Simulation summary

compound & space group & case & method & remark & result \\
\hline
Mo$_{4}$S$_{5}$Se$_{3}$ & Cm & - & HISS+SOC & - & computed E$_{g}$ 1.35 eV \\
Sn6S5Se & C2/m & on the lattice of Pb6S5Se & PBEsol & without LO-TO splitting & top zone-centre optical mode 192 cm-1 \\
FrTlInCl3 & Cmmm & - & optB88-vdW & - & effective mass of electrons 0.56 m_0 \\
Mg$_{4}$Sb$_{2}$O & I4/mmm & - & LDA & - & polycrystalline shear modulus in the Voigt-Reuss-Hill approximation 35.41 GPa; polycrystalline Young's modulus (Hill) 91.05 GPa; C$_{11}$ 123.8 GPa; C$_{12}$ 28.95 GPa; C$_{13}$ 52.20 GPa \\
VTiZrSi$_{6}$ & Cm & - & r2SCAN & - & formation energy from the elements -0.27 eV per atom \\
BiNaKRb & F$\bar{4}$3m & - & LDA & - & formation energy from the elements -0.44 eV per atom \\
GaMo$_{2}$C & R3m & - & PBEsol & - & mean density of states in a window of roughly ±0.2 eV centred on E$_{F}$ 0.520 states/eV per atom; average band velocity magnitude at E$_{F}$ 4.604 10⁵ m/s; polycrystalline shear modulus in the Voigt-Reuss-Hill approximation 120.7 GPa; polycrystalline Young's modulus (Hill) 304.8 GPa; C$_{11}$ 351.3 GPa; C$_{12}$ 107.3 GPa \\
Zn$_{2}$BeSTe$_{2}$ & P6$_{3}$mc & under biaxial strain of +1.5% in the (11$\bar{2}$0) plane & PET-OMAD-S (machine-learned potential) & - & minimum optical phonon frequency ω$_{min}$ at the Γ point (imaginary modes negative) 29.55 cm-1 \\